With r²SCAN, we obtain for Co<sub>4</sub>ZnSi<sub>3</sub> (R3, No. 146) a density of 7.29 g/cm³, an energy above competing phases of 28 meV/atom, a cohesive energy of 4.64 eV/atom and a states at Fermi level of 0.21 per eV per atom.
With r²SCAN, we obtain for CsPbBi (C2221) a volume of 44 Å³/atom.